Calculated properties

Compound & Symmetry & System & Theory & Volume [Å³ per atom] \\
\hline
CsLaNF & R3m, No. 160 & +1.5% strain applied along the [11-20] axis & PBE+D3(BJ) & 23 \\